Hf atom dissolved interstitially in amorphous Si3N4, charge +3, mean over cells' lowest sites / r²SCAN (remark: this method missed its lab check; a learned potential made the glass; the guest binds to a flaw of the glass in some cells; charge or spin leaves the guest in some cells) / nearest-neighbour distance from Hf 2.04 Å